Compound & Theory & Transition-state C–H bond length for the bond being broken [Å] & Transition-state imaginary-mode wavenumber with immobile slab atoms, sign dropped [1/cm] & Total net Bader charge of the adsorbed species in the TS geometry [e] & ZPVE correction to the forward barrier height [eV] \\
\hline
CH3CH2CH2(a) → CH3CH2CH(a) + H(a) on the Ru(0001) facet & rev-vdW-DF2 & 1.54 & 752 & -0.32 & -0.10 \\